With r²SCAN, we obtain for Zr3AsN (space group Cmcm) a plasma frequency of 3.13 eV, a rms Fermi velocity of 4.58 ×10⁵ m/s, a resistivity times mean free path of 24.5 ×10⁻¹⁶ Ω m², a lowest plasma frequency of 2.30 eV, a highest plasma frequency of 3.54 eV and a resistivity times mean free path along best axis of 17.9 ×10⁻¹⁶ Ω m².
With r2SCAN+rVV10, we obtain for In2ZrI4Cl2 (space group #12) an electron mass (along b) of 0.51 m_e, an electron mass (at 7° from a) of 1.4 m_e and an electron mass (at 7° from the normal to the ab plane) of 2.9 m_e.
With r2SCAN with spin–orbit coupling, we obtain for SrCu2TiS4 (space group #23) a valence spin splitting of 0.00 meV, a valence spin splitting coefficient α of 0.11 eV Å, a conduction spin splitting of 0.00 meV and a conduction spin splitting coefficient α of 0.06 eV Å.
With r²SCAN, we obtain for Zr2CSb (space group #166) a plasma frequency of 4.79 eV, a rms Fermi velocity of 5.62 ×10⁵ m/s, a resistivity times mean free path of 12.5 ×10⁻¹⁶ Ω m², a lowest plasma frequency of 3.12 eV, a highest plasma frequency of 5.43 eV and a resistivity times mean free path along best axis of 9.94 ×10⁻¹⁶ Ω m².